{"compound": "monoclinic InGaS2", "space_group": "P21/m, no. 11", "method": "HSE06", "mean atomic volume [Å³ per atom]": 29.1}
{"compound": "monoclinic Cd2SnGeAs4", "space_group": "C2, no. 5", "method": "MS-PBEl", "mixing energy relative to CdSnAs2 and CdGeAs2 in the I-42d structure [meV per atom]": 3.021}
{"compound": "trigonal MnPd2O6", "space_group": "P-31m, no. 162", "system": "isolated sheet, 1 layer", "method": "r2SCAN+rVV10", "VBM depth below vacuum [eV]": 8.12}
{"compound": "Zr2VCN2", "space_group": "P3m1", "system": "neutral N vacancy (next to 6 Zr), 24-atom cell", "method": "rSCAN", "remark": "doubtful: the cells may be in different spin or electronic states, so their differences needn't come from the stated change", "density of states within about 0.4 eV of the Fermi energy [states/eV per atom]": 0.372}
{"compound": "tetragonal NbRh4Al5", "space_group": "P4/mmm, no. 123", "method": "HSE06", "remark": "doubtful: it includes the strain energy of another functional's geometry", "formation energy from the elements [eV atom⁻¹]": -1.16}
{"compound": "W2SSe3", "space_group": "Pmm2", "system": "P substituting for Se (site 1 of 3), 1 in 12", "method": "LDA", "remark": "doubtful: it includes the strain energy of another functional's geometry", "ΔE_sub [eV]": 1.24}
{"compound": "monoclinic Be2HgZnS4", "space_group": "Cm, no. 8", "system": "(0 1 0) face, 9.2 Å film", "method": "HSEsol", "theoretical E_g^dir [eV]": 3.116}
{"compound": "hexagonal Zr3GaN2", "space_group": "P63/mmc, no. 194", "system": "aluminum-on-gallium substitution (Al_{Ga}), 1 in 6", "method": "r2SCAN", "density of states within about 0.4 eV of the Fermi energy [states/eV per atom]": 0.409}
{"compound": "triclinic Ga4Al2PSb2As3", "space_group": "P1, no. 1", "method": "PBEsol", "formation energy from the elements [eV atom⁻¹]": -0.25}
{"compound": "tetragonal MnSi2", "space_group": "I4/mmm, no. 139", "system": "(0 0 1) face, 11.0 Å film", "method": "r2SCAN", "remark": "doubtful", "orbital magnetic moment of the most magnetic element [Bohr magnetons]": 0.010}
{"compound": "monoclinic MnAgIn2SeS3", "space_group": "Cm, no. 8", "method": "PBEsol", "average distance between Se and its 4 nearest neighbours [angstrom]": 2.601, "average distance between S and its 4 nearest neighbours [angstrom]": 2.485}
{"compound": "Y4As3Sb", "space_group": "Cmmm", "system": "neutral As vacancy (site 1 of 2), 32-atom cell, from the pure elements", "method": "rMS-RPBEl", "remark": "doubtful: it includes the strain energy of another functional's geometry", "formation enthalpy [eV]": 3.40}
{"compound": "monoclinic Na3HClF", "space_group": "C2/m, no. 12", "method": "SevenNet-l3i5 (machine-learned potential)", "arithmetic mean of the Voigt and Reuss shear moduli [GPa]": 14.71, "Young's modulus E in the Hill approximation [GPa]": 36.66, "max. Γ phonon freq. (computed cell) [1/cm]": 878.3, "Poisson's ratio (Voigt–Reuss–Hill average)": 0.246, "aggregate compressional wave velocity V_P [km/s]": 4.651, "speed of sound (shear waves, polycrystal) [km/s]": 2.698}
{"compound": "trigonal BaSbAs", "space_group": "P3m1, no. 156", "system": "(11-20) face, 12.0 Å film", "method": "rev-vdW-DF2", "remark": "doubtful: it includes the strain energy of another functional's geometry", "surface formation energy [J/m²]": 0.41}
{"compound": "orthorhombic NbW2ReSe8", "space_group": "Imm2, no. 44", "system": "neutral interstitial fluorine (F_{i}), 24-atom cell, from the pure elements", "method": "HSE06+D3(BJ)", "remark": "doubtful: it includes the strain energy of another functional's geometry", "formation enthalpy [eV]": 0.31}
{"compound": "Sr2ZrSnO6", "space_group": "P21/c", "method": "SevenNet-l3i5+D3(BJ) (machine-learned potential)", "bulk modulus B_0 [GPa]": 155}